Compound  Space group  System  Theory  Remark  Formation enthalpy [eV]
V₂Se₃  -  neutral vacant Se site (Va_{Se}) (site 1 of 3) in a sheet, supercell of 30 atoms, under vanadium-rich conditions  DFT-PBEsol  -  1.97
cubic BaSrMgTaO₆  F-43m, no. 216  neutral Mg on the Sr site (Mg_{Sr}), 40-atom simulation cell, with respect to the elemental phases  DFT-PBEsol  -  2.52
ZnSb2Te  R3m  neutral Zn-on-Te antisite, 28-atom cell, from the pure elements  rVV10  -  2.22
triclinic Y₆Ge₂SbSe₃  P-1, no. 2  neutral Sb on the Y site (Sb_{Y}) (next to 1 Ge, 2 Sb and 3 Se), 36-atom simulation cell, with respect to the elemental phases  DFT-r2SCAN  -  3.50
half-Heusler HfRuSb  -  neutral Hf on the Sb site (Hf_{Sb}), 24-atom simulation cell, with respect to the elemental phases  DFT (LDA)  doubtful: it includes the strain energy of another functional's geometry  0.13
tetragonal Cu₂MnGaSe₄  I-42m, no. 121  neutral Ga on the Mn site (Ga_{Mn}), 32-atom simulation cell, with respect to the elemental phases  DFT-PBEsol  -  -0.84
monoclinic Hf₂Sn₂S₇Se  Pm, no. 6  neutral Se on the Sn site (Se_{Sn}) (next to 6 S), 24-atom simulation cell, with respect to the elemental phases  DFT-PBEsol  doubtful: it includes the strain energy of another functional's geometry  1.43
trigonal Zr₆Al₂P  P31m, no. 157  neutral Al on the P site (Al_{P}), 54-atom simulation cell, with respect to the elemental phases  DFT-PBEsol  -  3.52
monoclinic CaLu₂Po₄  P2/m, no. 10  neutral vacant Po site (Vac_{Po}) (5-fold site), 28-atom simulation cell, with respect to the elemental phases  DFT-r2SCAN  -  3.84
monoclinic Mg₃CdZn₂Se₆  Cm, no. 8  neutral vacant Mg site (Vac_{Mg}) (site 1 of 3), 36-atom simulation cell, with respect to the elemental phases  DFT (LDA)  doubtful: it includes the strain energy of another functional's geometry  5.18
tetragonal Y₂Rh₅P₂  P4/mmm, no. 123  neutral interstitial H atom (Hᵢ), 36-atom simulation cell, with respect to the elemental phases  r2SCAN+SOC  -  -0.07
trigonal AgAl₅  P3m1, no. 156  neutral interstitial B atom (Bᵢ), supercell of 48 atoms, under aluminum-rich conditions  MS1  doubtful: it includes the strain energy of another functional's geometry  0.99
monoclinic Sc₂C₃N₆  C2/m, no. 12  neutral vacant N site (Vac_{N}) (site 1 of 3), 33-atom simulation cell, with respect to the elemental phases  DFT-HSE06  doubtful: it includes the strain energy of another functional's geometry  2.85
tetragonal Ti₁₂PtIn₃  P4/mmm, no. 123  neutral Pt on the In site (Pt_{In}) (site 2 of 2), 32-atom simulation cell, with respect to the elemental phases  r2SCAN+rVV10  -  -1.30
tetragonal AuAg₃  I4/mmm, no. 139  neutral interstitial N atom (Nᵢ), supercell of 32 atoms, under gold-rich conditions  PET-OMAD-S (machine-learned potential)  -  3.48
trigonal RbGaSbH  P3m1, no. 156  neutral Rb self-interstitial (Rbᵢ), 36-atom simulation cell, with respect to the elemental phases  DFT-r2SCAN  doubtful: the k-mesh, or the interpolation on it, may be too coarse  2.07